compound & symmetry & functional & result \\
\hline
LaAgMgAl4 & P4/mmm, tetragonal & PBEsol & bulk modulus K 68 GPa \\
Ca2Sc2O5 & C2/m, monoclinic & PBEsol & elastic Debye temperature θD 619.2 K \\
BaZnGeSi2 & I-4m2, tetragonal & rev-vdW-DF2 & ΔHf -0.22 eV atom⁻¹ \\
ordered In0.2Ga0.6Al0.2Sb & R3m, rhombohedral & PET-OMAD-S (machine-learned potential) & G_VRH 24.64 GPa; Hill Young's modulus EH 62.85 GPa; elastic stiffness c11 84.01 GPa; elastic stiffness c12 30.04 GPa; elastic stiffness c13 24.83 GPa; elastic stiffness c33 92.77 GPa \\